Within DFT-PBEsol, Ag2HgGeTe4 (I-42m) (remark: without LO-TO splitting) is found to have a maximum zone-center phonon frequency (no LO-TO splitting) of 215 cm-1. NaPSe3 (C2/m) was studied in SevenNet-l3i5+D3(BJ) (machine-learned potential) (remark: doubtful: it relaxed to a cell whose proportions differ from the given one's by over 8%; without LO-TO splitting), where its maximum zone-center phonon frequency (no LO-TO splitting) equals 442 cm-1. Within DFT-PBEsol, tetragonal LaAuZn₂In (I4̄m2) (remark: without LO-TO splitting) is found to have a maximum zone-center phonon frequency (no LO-TO splitting) of 226 cm-1. hexagonal Sc₂InSe (P6₃/mmc) was studied in DFT-PBEsol (remark: without LO-TO splitting), where its maximum zone-center phonon frequency (no LO-TO splitting) equals 276 cm-1. Zr2ZnIn (Pmmm) was studied in WC (remark: without LO-TO splitting), where its maximum zone-center phonon frequency (no LO-TO splitting) equals 208 cm-1. tetragonal HfZr₄C₄N (I4/mmm) was studied in MACE-MPA-0 (machine-learned potential) (remark: without LO-TO splitting), where its maximum zone-center phonon frequency (no LO-TO splitting) equals 574 cm-1. tetragonal YVGe (P4/nmm) was studied in DFT-PBEsol (remark: without LO-TO splitting), where its maximum zone-center phonon frequency (no LO-TO splitting) equals 288 cm-1. tetragonal Ti₂TaCo₃ (P4/mmm) was studied in EAM (force field) (remark: doubtful: it relaxed to a cell whose proportions differ from the given one's by over 8%; without LO-TO splitting), where its maximum zone-center phonon frequency (no LO-TO splitting) equals 296 cm-1. orthorhombic TaWMo₂ (Immm) was studied in DFT-PBEsol (remark: without LO-TO splitting), where its maximum zone-center phonon frequency (no LO-TO splitting) equals 243 cm-1. SrAu2P (I-4m2) was studied in SevenNet-0 (machine-learned potential) (remark: without LO-TO splitting), where its maximum zone-center phonon frequency (no LO-TO splitting) equals 284 cm-1. cubic HfCrRuAl (F4̄3m) was studied in DFT-r2SCAN (remark: without LO-TO splitting), where its maximum zone-center phonon frequency (no LO-TO splitting) equals 303 cm-1. cubic ZrRuIrAl (F4̄3m) was studied in PET-OMat-S+D3(BJ) (machine-learned potential) (remark: without LO-TO splitting), where its maximum zone-center phonon frequency (no LO-TO splitting) equals 288 cm-1. orthorhombic Co₅NiGa₆ (Cmmm) was studied in DFT-PBEsol (remark: without LO-TO splitting), where its maximum zone-center phonon frequency (no LO-TO splitting) equals 272 cm-1. Within DFT-PBEsol, hexagonal ZrAuIn (P6̄2m) (remark: without LO-TO splitting) is found to have a maximum zone-center phonon frequency (no LO-TO splitting) of 186 cm-1. tetragonal PtNi₂Cu₅ (I4/mmm) was studied in DFT-PBEsol (remark: without LO-TO splitting), where its maximum zone-center phonon frequency (no LO-TO splitting) equals 273 cm-1. Within EAM (force field), Pt2Ag3 (P42/m) (remark: without LO-TO splitting) is found to have a maximum zone-center phonon frequency (no LO-TO splitting) of 192 cm-1. Within DFT-PBEsol, monoclinic Pd₅Se₄ (P2₁/c) (remark: without LO-TO splitting) is found to have a maximum zone-center phonon frequency (no LO-TO splitting) of 247 cm-1. Within DFT-PBEsol, orthorhombic CsRbAuP (Ama2) (remark: without LO-TO splitting) is found to have a maximum zone-center phonon frequency (no LO-TO splitting) of 305 cm-1. Within MACE-MPA-0 (machine-learned potential), Fe4NiAl5 (P4/mmm) (remark: without LO-TO splitting) is found to have a maximum zone-center phonon frequency (no LO-TO splitting) of 316 cm-1. Within PET-MAD-S 1.6+D3(BJ) (machine-learned potential), orthorhombic In₃Al₂As₃Sb₂ (Imm2) (remark: without LO-TO splitting) is found to have a maximum zone-center phonon frequency (no LO-TO splitting) of 347 cm-1. tetragonal Au₅AgZn₄ (P4/mmm) was studied in PET-MAD-S 1.6 (machine-learned potential) (remark: without LO-TO splitting), where its maximum zone-center phonon frequency (no LO-TO splitting) equals 164 cm-1. triclinic FePt₄Ni₇ (P1̄) was studied in DFT-PBEsol (remark: without LO-TO splitting), where its maximum zone-center phonon frequency (no LO-TO splitting) equals 274 cm-1. BaCaCdAs2 (Cmc21) was studied in PET-OMat-S (machine-learned potential) (remark: without LO-TO splitting), where its maximum zone-center phonon frequency (no LO-TO splitting) equals 221 cm-1. Within DFT-PBEsol, tetragonal Ni₆GeTe₂ (I4mm) (remark: without LO-TO splitting) is found to have a maximum zone-center phonon frequency (no LO-TO splitting) of 281 cm-1. monoclinic Y₂Nb₂C₃ (C2/m) was studied in DFT-PBEsol (remark: without LO-TO splitting), where its maximum zone-center phonon frequency (no LO-TO splitting) equals 625 cm-1. Within DFT-PBEsol, Li2AgAsS4 (I-42m) (remark: without LO-TO splitting) is found to have a maximum zone-center phonon frequency (no LO-TO splitting) of 403 cm-1. AgCd2GaS4 (I-42m) was studied in DFT-PBEsol (remark: without LO-TO splitting), where its maximum zone-center phonon frequency (no LO-TO splitting) equals 334 cm-1. Within DFT-PBEsol, Ga2AlN2P (Imm2) (remark: without LO-TO splitting) is found to have a maximum zone-center phonon frequency (no LO-TO splitting) of 648 cm-1. trigonal Au₃In₃BiSb₂ (P3m1) was studied in DFT-PBEsol (remark: without LO-TO splitting), where its maximum zone-center phonon frequency (no LO-TO splitting) equals 128 cm-1. TaRh2Ga (P4/mmm) was studied in DFT-PBEsol (remark: without LO-TO splitting), where its maximum zone-center phonon frequency (no LO-TO splitting) equals 224 cm-1. Within SevenNet-l3i5 (machine-learned potential), hexagonal TiRhP (P6̄2m) (remark: without LO-TO splitting) is found to have a maximum zone-center phonon frequency (no LO-TO splitting) of 307 cm-1. monoclinic SnBiSbTe₄ (P2/m) was studied in rVV10 (remark: without LO-TO splitting), where its maximum zone-center phonon frequency (no LO-TO splitting) equals 143 cm-1.